Simulation summary

Crystal & Symmetry & Case & Method & Remark & Highest optical phonon frequency at Γ [1/cm] \\
\hline
orthorhombic Ta5Pt & Cmmm & - & hybrid DFT (HSE06) & without LO-TO splitting & 185 \\
cubic CrPdNi4 & F-43m & at the lattice parameters of WPdNi4 & DFT (r2SCAN) & without LO-TO splitting & 400 \\
In3GaP3Sb & R3m & on the lattice of In3GaAs3Sb & DFT (r2SCAN) & without LO-TO splitting & 320 \\
hexagonal RhZn2Al6 & P-62m & - & hybrid DFT (HSE06) & without LO-TO splitting & 313 \\
tetragonal Ga4BP5 & I-4m2 & - & PET-OMat-S+D3(BJ) (machine-learned potential) & without LO-TO splitting & 632 \\
rhombohedral Cd3Zn4Se7 & R3m & (0001) in-plane biaxial strain of -2% & MACE-MPA-0+D3(BJ) (machine-learned potential) & without LO-TO splitting & 236 \\
hexagonal NaAcSbH & P-6m2 & uniaxial [0001] strain of +2%, laterally clamped & SevenNet-l3i5+D3(BJ) (machine-learned potential) & without LO-TO splitting & 833 \\
orthorhombic YSc2AlN4 & Pmmm & - & DFT-PBEsol & without LO-TO splitting & 637 \\
monoclinic CuAl2Se3I & Cm & under 4 GPa pressure & DFT (r2SCAN) & without LO-TO splitting & 409 \\
trigonal RaGaO6I & P312 & - & PET-MAD-S 1.6 (machine-learned potential) & without LO-TO splitting & 660 \\
CaInGeH & P3m1 & - & PET-MAD-S 1.6 (machine-learned potential) & without LO-TO splitting & 1173 \\
Cu4Zn2Al & I4/mmm & - & DFT-PBEsol & without LO-TO splitting & 356 \\
orthorhombic ScSn & Cmcm & - & HISS & without LO-TO splitting & 239 \\
cubic Ca2Si (dicalcium silicide) & Fm-3m & - & DFT (r2SCAN) & without LO-TO splitting & 227 \\
monoclinic Ca2MoO5 & C2 & under 6 GPa pressure & DFT (r2SCAN) & without LO-TO splitting & 830 \\
trigonal Cd2Hg2SeTe3 & P3m1 & - & DFT-PBEsol & without LO-TO splitting & 178 \\
rhombohedral Zn2HfSiO6 & R3 & - & DFT-PBEsol & without LO-TO splitting & 789 \\
monoclinic PtAu5 & C2/m & under 12 GPa pressure & DFT-PBEsol & without LO-TO splitting & 189 \\
rhombohedral YGaCO & R-3m & at the lattice parameters of YAlCO & hybrid DFT (HSE06) & without LO-TO splitting & 698 \\
monoclinic Hf2ZrS2Se4 & C2/m & (001) in-plane biaxial strain of -3% & r2SCAN+D3(BJ) & without LO-TO splitting & 320 \\
orthorhombic InAl3P4 & Amm2 & under 6 GPa pressure & DFT (r2SCAN) & without LO-TO splitting & 474 \\
monoclinic CsCuAlF6 & C2 & - & DFT-PBEsol & without LO-TO splitting & 614 \\
double perovskite MgLa2GeO6 & - & under 5 GPa pressure & DFT (r2SCAN) & without LO-TO splitting & 757 \\
PbSi7C2Ge6 & Imm2 & +1.6% uniaxial strain along [001] & DFT (r2SCAN) & without LO-TO splitting & 626 \\